Calculated properties

We ran r2SCAN on r2SCAN+rVV10 geometries on the 180° domain wall on (010) in polar orthorhombic (Pca21) Zr0.875Ce0.125O2 (with the tetragonal pattern reversed and the polar layers in register, which is locally Pbca, one random arrangement of 168 sites) (remark: not checked against measurements) and found that its σDW is -10 mJ/m² and its mean barrier for the wall to move one step, held flat (with oxygen crossing the cation plane) is 244 mJ/m².